Calculated properties

DFT (r2SCAN) gives SrRhAl4Si2 in P4/mmm an electrons per atom (filled shells, Rh 4d) of 8.6, a band centre from the Fermi level (filled shells, Rh 4d) of -3.38 eV, an electrons per atom (filled shells, Al 3p) of 2.1, a band centre from the Fermi level (filled shells, Al 3p) of -4.04 eV, an electrons per atom (filled shells, Si 3p) of 3.3 and a band centre from the Fermi level (filled shells, Si 3p) of -3.58 eV. DFT (r2SCAN) predicts that Pr₃ReO₇ in Cmcm, No. 63 has an electrons per atom (filled shells, Pr 5d) of 1.2, a band centre from the valence band top (filled shells, Pr 5d) of -4.34 eV, an electrons per atom (filled shells, Re 5d) of 4.3, a band centre from the valence band top (filled shells, Re 5d) of -4.71 eV, an electrons per atom (filled shells, O 2p) of 4.9 and a band centre from the valence band top (filled shells, O 2p) of -4.01 eV. DFT (r2SCAN) gives alpha-thorium dicarbide in C2/c, No. 15 an electrons per atom (filled shells, Th 6d) of 2.3, a band centre from the Fermi level (filled shells, Th 6d) of -3.84 eV, an electrons per atom (filled shells, Th 5f) of 0.6, a band centre from the Fermi level (filled shells, Th 5f) of -2.37 eV, an electrons per atom (filled shells, C 2p) of 3.0 and a band centre from the Fermi level (filled shells, C 2p) of -4.56 eV. DFT (r2SCAN) gives MnRu₅Ga₄ in P4/mmm, No. 123 an electrons per atom (filled shells, Mn 3d) of 5.5, a band centre from the Fermi level (filled shells, Mn 3d) of -2.91 eV, an electrons per atom (filled shells, Ru 4d) of 7.5, a band centre from the Fermi level (filled shells, Ru 4d) of -2.30 eV, an electrons per atom (filled shells, Ga 4s) of 1.0 and a band centre from the Fermi level (filled shells, Ga 4s) of -7.52 eV. DFT (r2SCAN) gives PdPtGe2 in P-3m1 an electrons per atom (filled shells, Pd 4d) of 9.2, a band centre from the Fermi level (filled shells, Pd 4d) of -3.87 eV, an electrons per atom (filled shells, Pt 5d) of 8.9, a band centre from the Fermi level (filled shells, Pt 5d) of -4.20 eV, an electrons per atom (filled shells, Ge 4s) of 1.5 and a band centre from the Fermi level (filled shells, Ge 4s) of -8.95 eV. DFT (r2SCAN) predicts that Y4MgRu2Cu in R-3m has an electrons per atom (filled shells, Y 4d) of 2.2, a band centre from the Fermi level (filled shells, Y 4d) of -1.89 eV, an electrons per atom (filled shells, Ru 4d) of 7.6, a band centre from the Fermi level (filled shells, Ru 4d) of -1.69 eV, an electrons per atom (filled shells, Cu 3d) of 9.7 and a band centre from the Fermi level (filled shells, Cu 3d) of -3.27 eV. DFT (r2SCAN) predicts that SrPtAl2Ge in I4mm has an electrons per atom (filled shells, Pt 5d) of 9.1, a band centre from the Fermi level (filled shells, Pt 5d) of -3.96 eV, an electrons per atom (filled shells, Al 3p) of 2.1, a band centre from the Fermi level (filled shells, Al 3p) of -3.79 eV, an electrons per atom (filled shells, Ge 4s) of 1.4 and a band centre from the Fermi level (filled shells, Ge 4s) of -8.56 eV. r2SCAN+rVV10 gives C₂₂H₂₀Ag₂F₆N₄O₆S₂ in P1̄, No. 2 an electrons per atom (filled shells, Ag 4d) of 9.9, a band centre from the valence band top (filled shells, Ag 4d) of -1.61 eV, an electrons per atom (filled shells, C 2p) of 2.7, a band centre from the valence band top (filled shells, C 2p) of -5.24 eV, an electrons per atom (filled shells, O 2p) of 4.8 and a band centre from the valence band top (filled shells, O 2p) of -3.57 eV.